clean GaN(10-10) surface, etch step SF6(g) → F (on 1 Ga) + SF5 (on 1 N) (SF6 breaking its S-F bond), simulation box with 0.99 nm² in-plane area by RPBE//r²SCAN+rVV10 (remark: not checked against measurements) => adsorption energy before reaction (negative if bound) 0.26 eV, reaction energy (from the separated reactants to the product) -1.00 eV
HfF4(-111) surface, ligand transfer F* + AlCl(CH3)2 → Cl* + AlF(CH3)2, which hands Cl to a top Hf atom (originally bonded to 6 F), periodic surface cell, 1.78 nm² in area by r²SCAN+rVV10 (remark: not checked against measurements) => adsorption energy before reaction (negative if bound) -1.75 eV, reaction energy (from the separated reactants to the separated products) -0.01 eV, reaction energy (from the separated reactants to the adsorbed products, before desorption) -1.74 eV, desorption energy of the gaseous product 1.73 eV
OH-terminated α-cristobalite SiO2(101) with 4.9 OH nm⁻² as single silanols, reaction O-SiH2(NEt2)* + NH3 → O-SiH(NH2)(NEt2)* + H2 (co-reactant's ligand exchange; following O-H* + SiH2(NEt2)2 → O-SiH2(NEt2)* + HNEt2; the grafted Si is bonded to one O of the surface), simulation box cross-sectional area: 1.63 nm2 by r²SCAN+rVV10 (remark: not checked against measurements) => adsorption energy before reaction (negative if bound) -0.70 eV, reaction energy (from the separated reactants to the separated products) -0.68 eV, reaction energy (from the separated reactants to the adsorbed products, before desorption) -0.75 eV, desorption energy of the gaseous product 0.07 eV
F/NH-terminated β-Si3N4(0001) (6.0 F/nm², 6.0 NH/nm²), etch step (*N)2(*NH)SiF + HF(g) → (*N)(*NH)SiF2 + *NH (HF breaking the Si-N back bond (to *N)), simulation box with 1.50 nm² in-plane area by rev-vdW-DF2//r²SCAN+rVV10 (remark: not checked against measurements) => adsorption energy before reaction (negative if bound) -0.17 eV
clean Ge(001)-2x1, reaction PH2C(CH3)3(g) → PHC(CH3)3* + H* (dissociative adsorption) at the two atoms of one dimer (bare Ge and bare Ge), slab model with a 2.56 nm² lateral cell by RPBE//r²SCAN+rVV10 (remark: not checked against measurements) => adsorption energy before reaction (negative if bound) -0.39 eV, reaction energy (from the separated reactants to the product) -0.49 eV
GaF3(01-12) slab at its fivefold-coordinated site, ligand transfer F* + BCl3 → Cl* + BFCl2, which hands Cl to a top Ga atom (originally bonded to 5 F; already with 1 Cl in place of as many F), periodic surface cell, 2.01 nm² in area by ωB97M-V//r²SCAN+rVV10 (remark: not checked against measurements) => adsorption energy before reaction (negative if bound) -1.18 eV
hydroxylated monoclinic-phase HfO2(-111) at 2.3 terminal plus 2.3 bridging OH per nm², reaction O-H* + Ge2H6 → O-GeH3* + GeH4 (first ligand exchange; GeH3 = germyl), simulation box cross-sectional area: 1.31 nm2 by r²SCAN+rVV10 (remark: not checked against measurements) => adsorption energy before reaction (negative if bound) -0.74 eV, reaction energy (from the separated reactants to the separated products) -0.10 eV, reaction energy (from the separated reactants to the adsorbed products, before desorption) -0.51 eV, desorption energy of the gaseous product 0.41 eV
hydroxylated α-Al2O3(0001), with 15.3 bridging OH per nm², reaction O-H* + SnMe4 → O-SnMe3* + CH4 (first ligand exchange), simulation box cross-sectional area: 1.37 nm2 by HSE06-D3(BJ)//r²SCAN+rVV10 (remark: not checked against measurements) => adsorption energy before reaction (negative if bound) -0.62 eV, reaction energy (from the separated reactants to the separated products) -1.01 eV, reaction energy (from the separated reactants to the separated products, at the best site found) -1.07 eV, reaction energy (from the separated reactants to the adsorbed products, before desorption) -1.23 eV, desorption energy of the gaseous product 0.22 eV
otherwise clean AlN(10-10), reaction H2O(g) + Cl* → OH* + HCl(g) (exchange with a surface group; the molecule's H atom bonds to the surface group's Cl atom, and the rest of the molecule stays on the surface) at a surface Al atom, a neighbouring N bears H, 1.23 nm² cell by RPBE//r²SCAN+rVV10 (remark: not checked against measurements) => adsorption energy before reaction (negative if bound) 0.32 eV, reaction energy (from the separated reactants to the separated products) 0.61 eV, reaction energy (from the separated reactants to the adsorbed products, before desorption) 0.28 eV, desorption energy of the gaseous product 0.33 eV
otherwise Cl-terminated Si(001)-(2×1), reaction GeH3SiH3(g) → GeH2SiH3* + H* (dissociative adsorption) at the two atoms of one dimer (bare Si and bare Si), simulation box cross-sectional area: 2.36 nm2 by r²SCAN+rVV10 (remark: not checked against measurements) => adsorption energy before reaction (negative if bound) -0.79 eV, reaction energy (from the separated reactants to the product) -2.64 eV
clean (110)-oriented InP surface, reaction H2S(g) → SH* + H* (dissociative adsorption; SH goes to the In atom and H to the P atom) at two top atoms that face each other across a trough (bare In and bare P), simulation box cross-sectional area: 1.47 nm2 by HSE06-D3(BJ)//r²SCAN+rVV10 (remark: not checked against measurements) => adsorption energy before reaction (negative if bound) -0.97 eV, reaction energy (from the separated reactants to the product) -1.03 eV
MgF2(110) surface, ligand transfer F* + AlCl(CH3)2 → CH3* + AlFCl(CH3), which hands CH3 to a top Mg atom (originally bonded to 5 F; already with 1 CH3 in place of as many F), periodic surface cell, 1.58 nm² in area by HSE06-D3(BJ)//r²SCAN+rVV10 (remark: not checked against measurements) => adsorption energy before reaction (negative if bound) -2.02 eV
InAs(001)-β2(2×4), clean, reaction SiH4(g) → SiH3* + H* (dissociative adsorption; SiH3 goes to the As atom and H to the In atom) at a threefold atom at the trench's edge and the dimer atom that it bears (bare In and bare As), slab model with a 2.96 nm² lateral cell by RPBE//r²SCAN+rVV10 (remark: not checked against measurements) => adsorption energy before reaction (negative if bound) 0.21 eV, reaction energy (from the separated reactants to the product) 0.09 eV
bare wurtzite ZnO(10-10), reaction AlMe3 → AlMe2* + Me* (dissociative adsorption), 1.34 nm² cell by RPBE//r²SCAN+rVV10 (remark: not checked against measurements) => adsorption energy before reaction (negative if bound) -1.17 eV, reaction energy (from the separated reactants to the product) 0.23 eV, reaction energy (from the separated reactants to the product, at the best site found) -1.51 eV
ScF3(100) slab at its fivefold-coordinated site, ligand transfer F* + AlCl(CH3)2 → CH3* + AlFCl(CH3), which hands CH3 to a top Sc atom (originally bonded to 5 F; already with 1 CH3 in place of as many F), periodic surface cell, 1.62 nm² in area by HSE06-D3(BJ)//r²SCAN+rVV10 (remark: not checked against measurements) => adsorption energy before reaction (negative if bound) -2.25 eV
Ge(001)-2x1:H, reaction Ge2H6(g) + H* → GeH3* + GeH4(g) (exchange with a surface group; the molecule's Ge atom gives one of its own H atoms to the leaving group, and takes the surface's) at a surface Sn atom next to Ge, slab model with a 2.56 nm² lateral cell by ωB97M-V//r²SCAN+rVV10 (remark: not checked against measurements) => adsorption energy before reaction (negative if bound) -0.47 eV, reaction energy (from the separated reactants to the separated products, at the best site found) -0.38 eV
ZnF2(110) surface, ligand transfer F* + B(CH3)3 → CH3* + BF(CH3)2, which hands CH3 to a top Zn atom (originally bonded to 5 F), periodic surface cell, 1.65 nm² in area by r²SCAN+rVV10 (remark: not checked against measurements) => adsorption energy before reaction (negative if bound) -0.87 eV, reaction energy (from the separated reactants to the separated products) 0.63 eV, reaction energy (from the separated reactants to the adsorbed products, before desorption) -0.23 eV, desorption energy of the gaseous product 0.86 eV
clean (001) facet of m-ZrO2, etch step NF3(g) → F (on 2 Zr) + NF2 (near the surface, with no covalent bond to it) (NF3 breaking its N-F bond), periodic surface cell, 1.07 nm² in area by RPBE//r²SCAN+rVV10 (remark: not checked against measurements; the surface is metastable, as it has a lower form) => adsorption energy before reaction (negative if bound) 0.23 eV, reaction energy (from the separated reactants to the product) -0.14 eV
otherwise H-passivated C(110) diamond surface, reaction H(g) + CH3* → CH4(g) (abstraction by a radical) at a surface C atom, H bonded to a neighbouring C, A = 1.07 nm² per cell by RPBE//r²SCAN+rVV10 (remark: not checked against measurements) => adsorption energy before reaction (negative if bound) 0.05 eV, reaction energy (from the separated reactants to the separated products) -2.48 eV, reaction energy (from the separated reactants to the adsorbed products, before desorption) -2.39 eV, desorption energy of the gaseous product -0.09 eV
clean Si(001)-2×1, reaction Ge2H6(g) → Ge2H5* + H* (dissociative adsorption) at neighbouring atoms of two dimers in one row (bare Ge and bare Ge), 2.36 nm² cell by RPBE//r²SCAN+rVV10 (remark: not checked against measurements) => adsorption energy before reaction (negative if bound) 0.01 eV
clean GaAs(110) surface, etch step *Ga + *AsH2 + HF(g) → *Ga-F + AsH3(g) (HF turning AsH2 into AsH3; once the site has reacted with 2 HF), simulation box with 1.35 nm² in-plane area by RPBE//r²SCAN+rVV10 (remark: not checked against measurements) => adsorption energy before reaction (negative if bound) 0.11 eV, reaction energy (from the separated reactants to the separated products) 0.19 eV, reaction energy (from the separated reactants to the separated products, at the best site found) -0.33 eV, reaction energy (from the separated reactants to the adsorbed products, before desorption) -0.09 eV
H-covered InN(0001) surface, reaction Ga(C2H5)3(g) + H* → Ga(C2H5)2* + C2H6(g) (exchange with a surface group; the molecule's C atom bonds to the surface group's H atom, and the rest of the molecule stays on the surface) at a surface In atom, θ(H) = 3/4, in-plane cell area 1.30 nm² by HSE06-D3(BJ)//r²SCAN+rVV10 (remark: not checked against measurements) => adsorption energy before reaction (negative if bound) -1.44 eV, reaction energy (from the separated reactants to the separated products) -1.99 eV, reaction energy (from the separated reactants to the adsorbed products, before desorption) -2.22 eV, desorption energy of the gaseous product 0.23 eV
otherwise H-terminated 3C-SiC(001)-(2×1) surface, reaction SiH2(g) + CH3* → CH2(SiH3)* (insertion in a surface bond) at a surface Si atom, H bonded to a neighbouring Si, A = 1.52 nm² per cell by ωB97M-V//r²SCAN+rVV10 (remark: not checked against measurements; a structure isn't fully relaxed) => adsorption energy before reaction (negative if bound) -0.30 eV, reaction energy (from the separated reactants to the product) -2.56 eV